Calculated properties

Within LDA, AlH3 (space group R-3c) is found to have a lowest optical-branch frequency at the BZ center (negative for an imaginary mode) of 272.2 cm-1.
Within r2SCAN, SnHfSi2O8 (space group Imm2) (at 5 GPa) is found to have a computed bandgap of 3.83 eV.